Computed values

formula & symmetry & case & theory & remark & result \\
\hline
IrCu3Al6 & - & (11-20) film, about 8 Å thick, with Ga for the outermost Al & WC & - & electronic DOS in a window of about ±0.2 eV centered on the Fermi energy 0.273 states/eV per atom \\
ordered ZnSe0.5Te0.5 & Pmm2 & P_Se (site 2 of 2), sublattice concentration 1/6 & LDA & doubtful: it includes the strain energy of another functional's geometry & substitutional energy 1.7 eV \\
Al4Nb2Ni3Ru3 & P1 & - & BEEF-vdW & - & electronic DOS in a window of about ±0.4 eV centered on the Fermi energy 0.563 states/eV per atom \\
(010)-oriented Ag2Cr2MnS6 surface & C2/m & 10.2 Å thick & r²SCAN+rVV10 & - & net magnetization 0.8 μB per atom \\
Zr2Co3Al & P63/mmc & (10-10) surface, 8.7 Å film & HSE03 & - & electronic DOS in a window of about ±0.2 eV centered on the Fermi energy 0.682 states/eV per atom \\
Te2Ti & P6_3mc & free-standing 2D crystal, number of layers: 2 & HSE06+D3(BJ) & - & electronic DOS in a window of about ±0.2 eV centered on the Fermi energy 0.310 states/eV per atom \\
Au2In3 & - & (0001) surface slab, t ≈ 13 Å, outermost In atoms replaced with Cu & GGA-PBEsol & - & computed VBM–CBM gap 0.0 eV \\
ordered Zn0.5Cd0.5O & Cm & - & GGA-PBEsol & - & θ_D^el 284.9 K \\
(110)-oriented Pt4W surface & I4/m & 8.8 Å thick & MGGAC & - & work function Φ 4.9 eV \\
MgMnO8Se2 & I-4m2 & neutral Mg_Se (site 2 of 2), 36-site supercell, all Δμ = 0 relative to the elemental phases & GGA-PBEsol & - & formation enthalpy -2.9 eV \\
AlGa3Li8Rh4 & P-43m & Cd_Ga, sublattice concentration 1/6 & AM05 & - & electronic DOS in a window of about ±0.4 eV centered on the Fermi energy 0.329 states/eV per atom \\
zircon-type CrLuO4 & - & neutral V_Lu, 36-atom supercell & GGA-PBEsol & - & electronic DOS in a window of about ±0.4 eV centered on the Fermi energy 0.414 states/eV per atom; near-E_F spin polarization 51.00 %; net μ_spin per cell 2.855 μ_B; highest spin moment of any atom 0.836 μ_B \\
zinc-blende SZn & F-43m & Co_Zn, x_Co = 6.25% & r²SCAN+rVV10 & - & net μ_spin per cell 3 μ_B; highest spin moment of any atom 2.403 μ_B \\
Fe4PdNi7 & P-1 & (001) surface, 6.1 Å film & HSE & doubtful: it includes the strain energy of another functional's geometry & surface formation energy 2.0 J m-2 \\
In3Pt2 & - & (0001) surface slab, t ≈ 11 Å, outermost In atoms replaced with Sn & OFR2 & - & work function Φ 4.3 eV \\
NbPSc & Pnma & - & optPBE-vdW & - & electronic DOS in a window of about ±0.4 eV centered on the Fermi energy 0.501 states/eV per atom \\